Simulation summary

With HSE06 ΔSCF on r²SCAN+rVV10 geometries, we obtain for a surface S atom (bonded to 3 Zn, and to Mo of the adsorbate; 0.2 Å below the adsorbate-free surface's top heavy atom) beside intact adsorbed MoO2Cl2 on bare zinc-blende ZnS(110) (coverage 0.82 per nm²) (remark: its lab check passed, but had no case like this) a S 2p3/2 binding energy (referenced to the vacuum level of the adsorbate-free surface, calibrated to one measured line) of 167.57 eV and a S 2p3/2 binding energy shift relative to the substrate peak of 0.51 eV.
Calculations on a Ga atom (neighbours O at 1.87, 1.92 and 1.93 Å; H at 1.56 Å; nearest metal Ga at 3.04 Å; 1.56 Å from the defect) at an O vacancy with one H 2.9 Å away (charge -1; as H on metal; the missing O was bonded to 3 Ga; the metals nearest to the vacant site are Ga at 1.6 Å, Ga at 1.6 Å, Ga at 2.1 Å, Ga at 3.4 Å and Ga at 3.4 Å) in amorphous Ga-Zn oxide (Ga:Zn = 5:1) with r²SCAN ΔSCF (remark: not checked against measurements; a learned potential made the glass; metals trap two of the electrons; without the cell's charged background, about 0.2 eV higher per unit of positive charge) yield a Ga 2p BE shift vs. mean Ga BE of the defect-free film of -0.25 eV.
With PW6B95-D3(BJ)//ωB97X-D3(BJ), we obtain for the reaction of Nb(CH3O)5 with HI to form Nb(CH3O)4I and CH3OH in the gas phase (remark: the same calculation in ωB97M-V missed its lab check on transition metals' reaction enthalpies) an enthalpy change of the reaction at 298 K of -36.8 kJ/mol.
With PBEsol on HSE06 geometries, we obtain for Ba on Hf's site next to W on Hf's site in monoclinic HfO2 in P21/c (charge -1, spin 1/2, about C1 symmetry, nucleus: Hf with 7 O at 2.06 to 2.23 Å, 3.85 Å from the atom with the most spin) a spin-up minus spin-down electron count in the atom's Voronoi cell of 0.012 electrons.
Calculations on gaseous Ge(NH2)3 (name: triamidogermanium) with binary-encounter-Bethe (BEB) theory on G0W0 levels//ωB97X-D3(BJ) (remark: not checked against measurements) yield a total cross section for ionization by electron impact at 8 eV of 0.0706 Å², a total cross section for ionization by electron impact at 10 eV of 0.377 Å², a total cross section for ionization by electron impact at 12 eV of 1.18 Å², a total cross section for ionization by electron impact at 15 eV of 2.63 Å², a total cross section for ionization by electron impact at 20 eV of 5.26 Å² and a total cross section for ionization by electron impact at 30 eV of 8.93 Å².
With PBEsol ΔSCF on r²SCAN+rVV10 geometries, we obtain for an F atom (bonded to 3 Cu of the surface) of the adsorbed product of the step MoF6 → MoF5* + F* on bare (111)-oriented copper surface (coverage 1.14 per nm²) (remark: not checked against measurements; may be in another magnetic state; the product may have lower forms) a BE(F 1s) + Φ(adsorbate-free surface) − BE(F 1s, F bonded to Mo in MoF6 gas) of -5.23 eV.
With TASK on r²SCAN+rVV10 geometries, we obtain for the W(110)/Al0.67Sc0.33N(0001)/Pt(111) capacitor, listed top to bottom, with wurtzite Al0.67Sc0.33N, short-circuited (8 cation planes thick, ordered alloy with zigzag chains of the rarer cation, fcc Pt and bcc W strained to fit the film, abrupt single-domain model) (remark: not checked against measurements; an electrode reconstructed; such voltages were far off in lab checks, mostly with the wrong sign) a built-in potential at zero displacement field (top minus bottom electron barrier) of -0.88 V.
Calculations on Ge at a substitutional site in bcc elemental iron in Im-3m with DFT (PBEsol) (remark: the same calculation in RPBE missed its lab check) yield a principal value of the isotropic elastic dipole tensor, P (positive = expansive) of 3.0 eV.
With DFT (r2SCAN), we obtain for a Ga atom (bonded to 5 O; 3.28 Å from the defect) at an O vacancy holding two H (charge +2; as one H on metal and a hydroxyl; the missing O was bonded to 3 In and 1 Zn; nearest metals In at 2.1 Å, In at 2.3 Å, Zn at 2.3 Å, In at 2.6 Å and Ga at 3.3 Å) in amorphous In-Ga-Zn oxide (In:Ga:Zn = 4:1:1) (remark: such values missed their lab check; a learned potential made the glass; the sign means little, as η is near 1) a C_Q(⁷¹Ga) of -16.2 MHz and a quadrupolar asymmetry of 0.94.
With r²SCAN ΔSCF, we obtain for an O atom (bonded to 2 Zr at 1.92 to 2.07 Å and 1 Ti at 2.07 Å; 3.3 Å from the defect's centre; 2.0 Å into the monoclinic ZrO2(010) from the electrode's outer plane) at Cl on O's site (2.3 Å into the monoclinic ZrO2(010) from the electrode's outer plane) in a stack of TiN(001)–monoclinic ZrO2(010)–TiN(001) sandwich structure (remark: atoms' shifts narrowly missed their lab check; one small model of the interface; the stack has a lower, rebuilt form; includes a wider rearrangement of the stack; the stack's own moments are left out; the oxide's binding energies are probably too high) an O 1s BE (vs. E_F, calibrated to one measured line) of 531.04 eV.
Calculations on Ni(CH2CHCH2)2* → Ni(CH2CHCH2)(CH2CHCH)* + H* on the Si-terminated NiSi2(111) surface with 2.6 N(CH3)2/nm² preadsorbed (1.15 nm² cell) with r²SCAN+rVV10//rev-vdW-DF2 (remark: the same calculation in rev-vdW-DF2 missed its lab check on clean surfaces' barriers) yield a transition-state energy relative to the adsorbed reactant of 1.23 eV, a transition-state energy referenced to the vapor-phase reactant of -1.13 eV and a ΔE_TS relative to the clean surface (gas-phase reference for both) of 0.66 eV.
Calculations on an Os-for-In substitution in bixbyite diindium trioxide in Ia-3 (charge +3, spin 1, on the In site with 6 O at a mean 2.19 Å, about C2 symmetry, nucleus: O with 1 Os at 1.87 Å and 3 In at 2.34 to 2.43 Å, 1.87 Å from the atom with the most spin, mean of 2 alike) with hybrid DFT (HSE06) yield a local p-channel spin population (PAW-sphere projection) of 0.099 electrons.
With ωB97M-V//r²SCAN+rVV10, we obtain for the reaction Al(tfac)* + F* + Htfac(g) → Al(tfac)2* + HF(g) (tfac = trifluoroacetylacetonate) at the added Al atom (originally bonded to 5 F) on α-AlF3(01-12) with a single AlF3 ad-unit (1.92 nm² cell) (remark: not checked against measurements; a state may be metastable) a ΔE of ligand uptake of -1.10 eV.
Calculations on a Zn atom (bonded to 4 O; to 5 O without the defect; 2.47 Å from the defect) at an O vacancy (charge +2; the missing O was bonded to 1 Ga and 3 Zn; nearest metals Zn at 2.4 Å, Zn at 2.5 Å, Zn at 2.6 Å, Ga at 2.7 Å and In at 3.1 Å) in amorphous In-Ga-Zn-O (In:Ga:Zn = 3:2:1) with HSE06 on r²SCAN geometries (remark: such values missed their lab check; a learned potential made the glass) yield an electric quadrupole interaction constant C_Q(⁶⁷Zn) of 28.6 MHz.
Calculations on the reaction H2 → H* + H* (dissociative adsorption) on bare Re(0001) facet (1.05 nm² cell) with r²SCAN+rVV10 (remark: not checked against measurements) yield an adsorption energy before reaction (negative if bound) of -0.59 eV and a reaction energy with the separated reactants as the zero of energy, to the product of -1.71 eV.
Calculations on an O atom (bonded to 4 In; 3.92 Å from the defect) at an O vacancy (charge +2; the missing O was bonded to 4 In; nearest metals In at 2.3 Å, In at 2.7 Å, In at 2.7 Å, In at 2.9 Å and In at 3.5 Å) in amorphous oxide of In and Zn in the atomic ratio 5:1 with DFT (r2SCAN) (remark: not checked against measurements; a learned potential made the glass; includes a lasting rearrangement of the glass; without the cell's charged background, about 0.2 eV higher per unit of positive charge; with the core hole its sign may differ) yield an initial-state O 1s binding energy relative to the average for oxygen in the defect-free film of -0.01 eV and an initial-state contribution to the O 1s binding energy shift, referenced to the same atom with no defect present of 0.02 eV.
Calculations on a Nb-for-Al substitution in monoclinic Al7BN8 in Cm (an ordered alloy, on the 4b site with 4 N neighbours at a mean 1.90 Å) with hybrid DFT (HSE06) yield a minimum Nb–N interatomic distance in charge state +2 of 1.84 Å, a displacement of Nb from the lattice site in charge state +2 of 0.12 Å, a minimum Nb–N interatomic distance in charge state +1 of 1.98 Å, a displacement of Nb from the lattice site in charge state +1 of 0.13 Å, a minimum Nb–N interatomic distance in charge state 0 of 1.98 Å and a displacement of Nb from the lattice site in charge state 0 of 0.23 Å.
Calculations on a Zn atom (neighbours O at 1.88, 1.89 and 1.91 Å; nearest metal Zn at 2.87 Å; 2.3 Å from the defect) at an O vacancy holding one H (charge 0; as H on metal; the missing O was bonded to 1 Ga and 2 Zn; nearest metals Ga at 1.9 Å, Zn at 2.0 Å, Zn at 2.3 Å, In at 2.8 Å and Zn at 3.5 Å) in amorphous In-Ga-Zn-O (In:Ga:Zn = 1:1:4) with HSE06 on r²SCAN geometries (remark: not checked against measurements; a learned potential made the glass; it may ionize in a larger cell; the isotropic part lacks core polarization; this form is never the stable one in HSE06) yield an A_iso(⁶⁷Zn) of 14.5 MHz, a ⁶⁷Zn hyperfine tensor eigenvalue closest to zero of 13.1 MHz, an intermediate-magnitude ⁶⁷Zn A-tensor principal component of 13.6 MHz and a ⁶⁷Zn hyperfine tensor eigenvalue of greatest magnitude of 16.8 MHz.
Calculations on a Sn-for-Ga substitution in cubic GaAl3P4 in P-43m (an ordered alloy, with the pure elements as reservoirs) with r²SCAN with HSE06 band edges (remark: not checked against measurements) yield an E_form (E_F at midgap) of 1.01 eV and a defect charge state q (E_F at midgap) of 1 e.
Calculations on Ir diffusing interstitially in cubic titanium(III) nitride in Fm-3m with PBEsol on r²SCAN geometries (remark: not checked against measurements) yield a barrier to long-range 3D migration of 0.64 eV and a highest saddle-point energy along the Ir diffusion path relative to bulk Ir of 11.56 eV.
With HSE06 on r²SCAN geometries, we obtain for an O atom (bonded to 3 Ga; 2.85 Å from the defect) at interstitial H (charge -1; as a hydroxyl; nearest metals Ga at 2.6 Å, Ga at 2.6 Å, Ga at 2.8 Å, Ga at 2.8 Å and In at 3.0 Å) in amorphous oxide of In and Ga in the atomic ratio 1:5 (remark: such values missed their lab check; a learned potential made the glass; the structure isn't a minimum in HSE06; metals trap two of the electrons, and in HSE06 such forms are almost never as stable as charge +1; includes a lasting rearrangement of the glass) a ¹⁷O NMR quadrupolar coupling parameter C_Q of 6.31 MHz.
Calculations on the reaction RhCl(PF3)2* → Rh(PF3)2* + Cl* on Rh(211) precovered with 5.6 Al per nm² (1.78 nm² cell) with RPBE//rev-vdW-DF2 (remark: an adsorbed state may be short-lived; it may split as it lands) yield a transition-state energy relative to the adsorbed reactant of 0.02 eV.
With RPBE on rescaled r²SCAN geometries, we obtain for a free-standing (110) slab, 1.09 nm thick, of cubic tantalum(III) nitride in Fm-3m (7 atomic layers, 300 K, current along [1-10]) (remark: not checked against measurements) a ballistic conductance normalised to width of 9.35 G₀/nm, a Sharvin conductance per unit cross section G_Sh/A of 0.660 ×10¹⁵ S/m², a per-area ballistic conductance ratio (G/A)/(G/A)_bulk of 0.408, a (σ/τ)/(σ/τ)_bulk at equal constant τ of 0.182 and a relative contribution of the majority spin channel to the total ballistic conductance of 53 %.
Calculations on a Sb-for-Y substitution in cubic yttrium sesquioxide (on the Y site with 6 O neighbours at a mean 2.28 Å, net spin 0 μB at charge -2 and 1 μB at charge -3) with DFT (r2SCAN) (remark: it has rearranged away from the named sites; one charge is never the lowest (negative U); one charge would lose its carrier to a band; such values missed their lab check) yield a ΔE_rel at q = -2, initial geometry q = -3 of 1.90 eV.